DFT results

| crystal | symmetry | functional | result |
|---|---|---|---|
| Rb2TeO3 (rubidium tellurite) | C2/m | r2SCAN+rVV10 | formation energy per atom -1.6 eV atom⁻¹ |
| (H3O)PbI3 | Ama2 | r2SCAN meta-GGA | density 4.46 g/cc; cohesion energy 2.75 eV atom⁻¹ |
| Li2B2O5 | C2 | r2SCAN+rVV10 | theoretical band-gap energy 5.0 eV |
| BaPbBiSb | Pmmm | r2SCAN+rVV10 | formation energy per atom -0.6 eV atom⁻¹ |